Sn$_{2}$AuPd$_{8}$ (#2), point defect Al$_{Sn}$, 1 out of 6 / HSE06 hybrid DFT / density of states within about 0.4 eV of the Fermi level 0.304 states/eV per atom
Nb$_{2}$V$_{2}$C$_{3}$Si (#156), point defect Ta$_{V}$ (site 3 of 4), 8.33% Ta substitution / r²SCAN+rVV10 / density of states within about 0.4 eV of the Fermi level 0.512 states/eV per atom
YRh4Ga6 (P-6m2), Pt substituting for Rh (9-fold site), 1 in 12 / r²SCAN+SOC / density of states within about 0.4 eV of the Fermi level 0.363 states/eV per atom
CoNi7Ge4 (Pm) / GGA-PBEsol / density of states within about 0.4 eV of the Fermi level 0.502 states/eV per atom
Pt$_{7}$Hf (#12) / r²SCAN+D3(BJ)+SOC / density of states within about 0.4 eV of the Fermi level 0.768 states/eV per atom
Zr3PtNi2Zn3 (P31m), neutral Ni vacancy, 27-atom cell / GGA-PBEsol / density of states within about 0.4 eV of the Fermi level 0.739 states/eV per atom
La$_{5}$CSe$_{4}$ (#79) / optPBE-vdW / density of states within about 0.4 eV of the Fermi level 0.510 states/eV per atom
InPd (#221) / mTASK / density of states within about 0.4 eV of the Fermi level 0.290 states/eV per atom
Ti6Sn2Pt (P-62m) / MGGAC / density of states within about 0.4 eV of the Fermi level 0.913 states/eV per atom
Pd9NiIn2 (P4/mmm) / HISS / density of states within about 0.4 eV of the Fermi level 0.352 states/eV per atom
Pt$_{9}$Ca$_{2}$Sr (#166) / r2SCAN meta-GGA / density of states within about 0.4 eV of the Fermi level 0.538 states/eV per atom
Pt3Ni5GeSi3 (Pm), neutral Pt vacancy (10-fold site), 24-atom cell / HSE06 hybrid DFT / density of states within about 0.4 eV of the Fermi level 0.173 states/eV per atom
LaRu2Zn2C (P4/mmm) / GGA-PBEsol / density of states within about 0.4 eV of the Fermi level 0.486 states/eV per atom
SnCu$_{2}$SrSb$_{2}$ (#164) / HSE06 hybrid DFT / density of states within about 0.4 eV of the Fermi level 0.125 states/eV per atom
CaMgAl4 (F-43m) / vdW-DF-cx / density of states within about 0.4 eV of the Fermi level 0.534 states/eV per atom
Ni$_{4}$PtCoFe$_{6}$ (#8), neutral point defect Pt$_{Ni}$ (site 3 of 4), 36-atom supercell / HSE06 hybrid DFT / density of states within about 0.4 eV of the Fermi level 0.340 states/eV per atom / spin polarisation near the Fermi level -36.59 % / net spin moment of the cell 70.63 μB / largest spin moment on one atom 3.372 μB
Sn$_{2}$Ca (#166), point defect In$_{Sn}$ (6-fold site), 1 out of 16 / GGA-PBEsol / density of states within about 0.4 eV of the Fermi level 0.153 states/eV per atom
HfCo$_{2}$Si$_{2}$ (#139), point defect Sb$_{Co}$, 1 out of 10 / r2SCAN meta-GGA / density of states within about 0.4 eV of the Fermi level 0.511 states/eV per atom
Ni$_{2}$Mo$_{3}$W$_{3}$ (#99), neutral point defect V$_{W}$ (next to 4 Mo, 4 Ni and 4 W), 32-atom supercell / mBEEF / density of states within about 0.4 eV of the Fermi level 0.879 states/eV per atom
D022 TaAl3 (I4/mmm), Ag substituting for Al (site 1 of 2), 1 in 27 / HSE06 hybrid DFT / density of states within about 0.4 eV of the Fermi level 0.191 states/eV per atom
Al$_{3}$Ru$_{4}$Ti (#139), point defect Pt$_{Ru}$, 1 out of 16 / MS-B86bl / density of states within about 0.4 eV of the Fermi level 0.608 states/eV per atom
Sn$_{3}$Y$_{5}$ (#193), point defect La$_{Y}$ (15-fold site), 1 out of 20 / HSE06 hybrid DFT / density of states within about 0.4 eV of the Fermi level 0.475 states/eV per atom
GaMnGe (#129), point defect Bi$_{Ge}$, 1 out of 8 / r2SCAN meta-GGA / density of states within about 0.4 eV of the Fermi level 0.445 states/eV per atom / spin polarisation near the Fermi level -26.65 % / net spin moment of the cell 25.94 μB / largest spin moment on one atom 3.383 μB
Zn$_{3}$Zr$_{2}$Hf (#123), neutral point defect V$_{Zr}$, 24-atom supercell / r²SCAN-L / density of states within about 0.4 eV of the Fermi level 0.732 states/eV per atom